1. Mg on Ga's site with added H near the interface of Al2O3 on GaN(0001), 3.5 Å into the GaN from its (0001) gallium-face interface with Al2O3 (interface 1): hybrid DFT (HSE06) (remark: one site in one model; its depth differs with its charge; not checked against measurements) binding energy (positive if bound) relative to interstitial H 5.1 Å into the GaN (Fermi level at the VBM of GaN) 0.52 eV, binding energy (positive if bound) relative to interstitial H 5.1 Å into the GaN (Fermi level at mid-gap of GaN) 1.42 eV, binding energy (positive if bound) relative to interstitial H 5.1 Å into the GaN (Fermi level at the CBM of GaN) 0.74 eV